compound; space group; system; theory; remark; result
Zn6AuPdIr4; I4/mmm; -; r²SCAN+SOC; -; mean density of states in a window of roughly ±0.4 eV centred on E_F 0.453 states/eV per atom
ZrNi6Al; P4/mmm; at 16 GPa; GGA-PBEsol; without LO-TO splitting; highest-frequency Γ mode without LO–TO splitting 381 cm-1
ZnBeS2; P3m1; -1% uniaxial strain along [1-100]; WC; -; "ΔE vs. the undeformed cell 0.688 meV per atom; uniaxial stress (+ tensile, − compressive) -1.155 GPa"
AlPbP; P3m1; -; LAK; -; mean density of states in a window of roughly ±0.2 eV centred on E_F 0.431 states/eV per atom
TaKO3; Pm-3m; -1.5% biaxial strain in the (110) plane; GGA-PBEsol; -; lowest zone-centre optic mode frequency (negative when imaginary) 62.82 cm-1
LaBS3; C2/m; -; r²SCAN+D3(BJ)-ATM+SOC; -; ΔE_f -1.55 eV per atom
Li4Cs4Te3S; I4mm; -; r²SCAN; -; "lowest zone-centre optic mode frequency (negative when imaginary) 35.43 cm-1; average ε_∞ 4.168; mean long-wavelength refractive index 2.042; birefringence n_∥ − n_⊥ relative to the optic axis -0.079"
AlAuSe2; P42/m; -; r²SCAN; -; "c13 8.06 GPa; c33 58.72 GPa; c44 5.83 GPa; Hill-averaged Poisson ratio 0.258; polycrystalline longitudinal sound velocity 2.036 km s⁻¹; isotropic aggregate V_S 1.163 km s⁻¹"
Li6NO5I; F-43m; -; GGA-PBEsol; -; "c44 34.15 GPa; Hill-averaged Poisson ratio 0.248; polycrystalline longitudinal sound velocity 5.848 km s⁻¹; isotropic aggregate V_S 3.387 km s⁻¹; θ_D from the mean sound velocity 507.5 K"
InAuAgY3; I4/mmm; -; SOGGA; -; ΔE_f -0.58 eV per atom
Ba4Co2Ag2CN; I4/mmm; -; HISS; -; calculated E_gap 0.00 eV
BiLaRb2Te2S2; P2/m; -; PET-OMAD-S (machine-learned potential); doubtful: the cell and its end members may not have kept one structure; mixing energy relative to Rb2LaBiTe4 and Rb2LaBiS4 in the P2/m structure 22.46 meV per atom